DFT results

Within SevenNet-0 (machine-learned potential), orthorhombic NbVN2 (space group No. 26) (remark: without LO-TO splitting) is found to have a maximum zone-center phonon frequency (no LO-TO splitting) of 523 cm⁻¹. orthorhombic Sr2Zn4GaSnGe2 (space group No. 38) was studied in HSE06 hybrid DFT (remark: without LO-TO splitting), where its maximum zone-center phonon frequency (no LO-TO splitting) equals 237 cm⁻¹. CaH4O2Br2 (space group C2/m) was studied in r2SCAN meta-GGA (remark: without LO-TO splitting), where its maximum zone-center phonon frequency (no LO-TO splitting) equals 3626 cm⁻¹. Ti3N (space group Cmmm) (on the lattice of Ti3O) was studied in GGA-PBEsol (remark: without LO-TO splitting), where its maximum zone-center phonon frequency (no LO-TO splitting) equals 721 cm⁻¹. Within PET-MAD-S 1.6 (machine-learned potential), tetragonal IrPtCu6 (space group No. 123) (remark: without LO-TO splitting) is found to have a maximum zone-center phonon frequency (no LO-TO splitting) of 240 cm⁻¹. Within PET-MAD-S 1.6+D3(BJ) (machine-learned potential), cubic Ba2LaAuO6 (space group No. 225) (remark: without LO-TO splitting) is found to have a maximum zone-center phonon frequency (no LO-TO splitting) of 659 cm⁻¹. monoclinic PtTeBr2 (space group No. 11) was studied in rev-vdW-DF2 (remark: without LO-TO splitting), where its maximum zone-center phonon frequency (no LO-TO splitting) equals 210 cm⁻¹. Within MACE-MPA-0 (machine-learned potential), rhombohedral Na3Ag3Sb2 (space group No. 166) (-1% [0001] uniaxial strain) (remark: without LO-TO splitting) is found to have a maximum zone-center phonon frequency (no LO-TO splitting) of 197 cm⁻¹. Within MACE-MPA-0 (machine-learned potential), trigonal ordered Mg2Sn0.5Ge0.5O4 (space group No. 156) (remark: without LO-TO splitting) is found to have a maximum zone-center phonon frequency (no LO-TO splitting) of 709 cm⁻¹. tetragonal BaMgAg2Si (space group No. 119) was studied in PET-MAD-S 1.6 (machine-learned potential) (remark: without LO-TO splitting), where its maximum zone-center phonon frequency (no LO-TO splitting) equals 224 cm⁻¹. Within r2SCAN meta-GGA, cubic MoNiAl2 (space group No. 225) ((001)-plane biaxial strain: +2%) (remark: without LO-TO splitting) is found to have a maximum zone-center phonon frequency (no LO-TO splitting) of 328 cm⁻¹. tetragonal Au3Cu (space group No. 123) was studied in GGA-PBEsol (remark: without LO-TO splitting), where its maximum zone-center phonon frequency (no LO-TO splitting) equals 201 cm⁻¹. Within r2SCAN meta-GGA, orthorhombic ordered Hg0.25Cd0.75Te (space group No. 25) (remark: without LO-TO splitting) is found to have a maximum zone-center phonon frequency (no LO-TO splitting) of 151 cm⁻¹. Within r2SCAN meta-GGA, monoclinic Sr2CrNbO6 (space group No. 12) (+3% strain along the [010] axis, no transverse cell relaxation) (remark: not the ground state; without LO-TO splitting) is found to have a maximum zone-center phonon frequency (no LO-TO splitting) of 802 cm⁻¹. Within r²SCAN+D3(BJ)-ATM, monoclinic AgGaSe2O8 (space group No. 12) ((001)-plane biaxial strain: -1%) (remark: without LO-TO splitting) is found to have a maximum zone-center phonon frequency (no LO-TO splitting) of 966 cm⁻¹. Within HSE06 hybrid DFT, AgZn2Ga (space group R3m) (remark: without LO-TO splitting) is found to have a maximum zone-center phonon frequency (no LO-TO splitting) of 203 cm⁻¹.